Q: What does HSE06@PBE give for α-PbO2-type tin dioxide(001) surface (10.5 Å thick layer)?
A: The ionization energy is 8.57 eV.
When SnO2 (P42/mnm) is measured, the ionisation energy is 8.6 eV.

Q: What does PET-OMat-S (machine-learned potential) give for HfZr2N3 (space group P-3m1)?
A: The V/N is 12.0 Å^3/atom.

Q: What does DFT (PBE) give for HfTi₃O₈ (space group I4̄2m) (remark: doubtful: it includes the strain energy of another functional's geometry)?
A: The formation energy is -3.04 eV per atom.

Q: What does DFT (PBEsol) give for Nb₅Te₂S₂ (space group C2/m)?
A: The average bond length from Te to its 6 closest atoms is 2.852 angstrom.

Q: What does PET-OMat-S (machine-learned potential) give for Hg₄ZnSeTe₄ (space group R3m)?
A: The formation energy is -0.21 eV per atom.

Q: What does r²SCAN+D4 give for InGaAsBi (space group R3m)?
A: The theoretical band gap is 0.00 eV.

Task: estimate the DFT (PBE) result for Fe₂InSb(100) surface (space group P2₁) (5.0 Å thick layer) (remark: doubtful: it includes the strain energy of another functional's geometry).
Answer: surface formation energy 0.38 J m-2

Q: What does DFT-LDA give for the neutral Va_{In} defect (next to 1 P and 3 Sb) in In₂PSb (space group P3m1) (relative to the pure elements, supercell of 36 atoms) (remark: doubtful: it includes the strain energy of another functional's geometry)?
A: The energy of formation is 1.96 eV.

Q: What does HSE06@PBE give for rocksalt rubidium fluoride(001) surface (space group Fm3̄m) (14.0 Å thick layer)?
A: The electron affinity (EA) is 0.65 eV.

Q: What does PBE0 give for SnPb3Se4 (space group Pm-3m) (remark: doubtful: it includes the strain energy of another functional's geometry)?
A: The PbSe–SnSe mixing energy (Fm3̄m endmembers as reference) is 18.73 meV atom⁻¹.

Task: estimate the DFT (r2SCAN) result for Sc₃Al₂N₅ (space group C2/m).
Answer: minimum interatomic distance 2.068 angstrom

Task: estimate the DFT (PBEsol) result for a (110) film of GaSb (about 9 Å thick, with Bi for the outermost Sb).
Answer: electron affinity (EA) 3.81 eV